tetragonal GdRuSiH (P4/nmm, No. 129)
functional: DFT-r2SCAN
highest magnetic moment on any atom: 6.92 μB
net magnetization: 1.36 T
magnitude of the spin polarisation P at the Fermi energy: 4 %
E(lowest non-FM order) − E(FM): 4 meV per magnetic atom

cubic CeFe4As12 (Im-3, No. 204)
functional: DFT-r2SCAN
highest magnetic moment on any atom: 0.69 μB
net magnetization: 0.00 T
magnitude of the spin polarisation P at the Fermi energy: 100 %

monoclinic SrEu(CO3)2 (Pm, No. 6)
functional: DFT-r2SCAN
remark: the magnetic order is undecided
highest magnetic moment on any atom: 6.76 μB
net magnetization: 0.62 T
E(lowest non-FM order) − E(FM): 0.0 meV per magnetic atom

trigonal Na2VS2F (P-3m1, No. 164)
functional: DFT-r2SCAN
highest magnetic moment on any atom: 1.66 μB
net magnetization: 0.00 T